| Crystal | Symmetry | System | Functional | Remark | Result |
|---|---|---|---|---|---|
| BaTa2O3(PO4)2 | R-3m | - | r2SCAN | - | energy of formation -2.95 eV per atom |
| Y6MoO12 | R-3 | - | r2SCAN | - | compliances at 0 K (S11 + S12) 3.46 1/TPa; compliances at 0 K (S13) -1.25 1/TPa; compliances at 0 K (S33) 4.70 1/TPa |
| LaWBO6 | P21 | - | r2SCAN | - | highest polar longitudinal frequency 1466 cm-1 |
| wadeite-type Rb2TiSi3O9 | - | temperature: 600 K | r2SCAN | - | lattice thermal conductivity 1.8 W/(m K); isotopically pure lattice thermal conductivity 1.8 W/(m K); lattice thermal conductivity in 100 nm grains 1.7 W/(m K); lattice thermal diffusivity 0.68 mm²/s; isochoric heat capacity 2.65 MJ/(m³ K); heat capacity weighted anharmonic linewidth percent of frequency 5.2 |
| Cs3TaS4 | Pnma | - | r2SCAN+rVV10 | - | rms displacement at 298 K (S, a) 0.157 Å; rms displacement at 298 K (S, b) 0.191 Å; rms displacement at 298 K (S, c) 0.165 Å |
| Cu3VSe2S2 | Cmm2 | free carriers (electrons) | r2SCAN + spin-orbit coupling | The undoped crystal's own electrons and holes change the coefficient by 10 μV/K or more up to 10¹⁹ per cm³ at 900 K, and the second set's often at heavier doping and lower temperature too. Those values, of which some even have their sign reversed, hang on the gap, and on giving electrons and holes the same relaxation time. r2SCAN usually makes a gap too narrow. HSE06 gives these bands a gap of 1.77 eV | Seebeck coefficient at 600 K (doping 1e+18 per cm³) -768 μV/K; Seebeck coefficient at 600 K (doping 1e+19 per cm³) -572 μV/K; Seebeck coefficient at 600 K (doping 1e+20 per cm³) -374 μV/K; Seebeck coefficient at 600 K (doping 1e+21 per cm³) -186 μV/K |
| Sr2BN2I | P21/m | - | r2SCAN | - | rms displacement at 298 K (Sr, a) 0.121 Å; rms displacement at 298 K (Sr, b) 0.104 Å; rms displacement at 298 K (Sr, c) 0.118 Å; rms displacement at 298 K (B, a) 0.115 Å; rms displacement at 298 K (B, b) 0.103 Å; rms displacement at 298 K (B, c) 0.110 Å |
| CaPO3F·2H2O | P-1 | - | r2SCAN+rVV10 | - | energy above hull 27 meV/atom; cohesive energy 4.62 eV/atom; density 2.44 g/cm³ |
| double perovskite LiPr2OsO6 | - | - | r2SCAN and HSE06 | - | static permittivity 18.6 |
| TbS2 | P21/c | free carriers (electrons) | HSE06 | - | Seebeck coefficient at 300 K (doping 1e+18 per cm³) -364 μV/K; Seebeck coefficient at 300 K (doping 1e+19 per cm³) -177 μV/K; Seebeck coefficient at 300 K (doping 1e+20 per cm³) -50 μV/K |
| Mg3Ta6O11 | P-3m1 | at 300 K | r2SCAN | - | frequency below which heat is carried in 100 nm grains (50%) 80 cm-1; frequency below which heat is carried in 100 nm grains (90%) 229 cm-1 |
| Pb2Cu(BO3)2 | P21/c | temperature: 300 K | r2SCAN | - | lattice thermal conductivity within one 100 nm grain (a) 1.3 W/(m K); lattice thermal conductivity within one 100 nm grain (b) 1.3 W/(m K); lattice thermal conductivity within one 100 nm grain (c) 1.2 W/(m K) |